With DFT-PBEsol, we obtain for Na₃LiZn₂Ge₂Se₈ (P1, #1) an avg. distance from Na to its 4 NNs of 2.846 Å.